{"formula": "low-density non-crystalline InGaZnO₄ (mass density 5.24 g/cm³)", "case": "O atom (neighbours Zn at 1.92 Å (which has 4 O), Zn at 2.01 Å (3 O), In at 2.07 Å (5 O), In at 2.42 Å (5 O)), non-defective cell, melt-quench realization 1", "xc": "r²SCAN", "remark": "not checked against measurements; a learned potential made the glass", "initial-state O 1s binding energy relative to the average for oxygen in the defect-free film [eV]": -0.32}
{"formula": "amorphous oxide with a metal composition of In:Ga:Zn = 3:2:1", "case": "O atom (bonded to 3 In and 1 Ga; 2.74 Å from the defect) at interstitial H (charge +1; as a hydroxyl; nearest metals Ga at 2.4 Å, In at 2.6 Å, Zn at 2.6 Å, Ga at 2.8 Å and In at 3.1 Å)", "xc": "r²SCAN", "remark": "not checked against measurements; a learned potential made the glass; without the cell's charged background, about 0.2 eV higher per unit of positive charge; with the core hole its sign may differ", "initial-state O 1s binding energy relative to the average for oxygen in the defect-free film [eV]": -0.10, "initial-state O 1s core-level shift (CLS) from the same atom's binding energy in the pristine structure [eV]": 0.05}
{"formula": "amorphous oxide with a metal composition of In:Ga:Zn = 2:3:1", "case": "O atom (bonded to 2 In, 1 Ga and 1 Zn; 3.82 Å from the defect) at an O vacancy holding one H (charge +1; as H on metal; the missing O was bonded to 2 In, 1 Ga and 1 Zn; nearest metals Ga at 1.8 Å, In at 2.1 Å, Zn at 2.5 Å, In at 2.5 Å and In at 3.6 Å)", "xc": "r²SCAN", "remark": "not checked against measurements; a learned potential made the glass; without the cell's charged background, about 0.2 eV higher per unit of positive charge; with the core hole its sign may differ", "initial-state O 1s binding energy relative to the average for oxygen in the defect-free film [eV]": 0.36, "initial-state O 1s core-level shift (CLS) from the same atom's binding energy in the pristine structure [eV]": 0.02}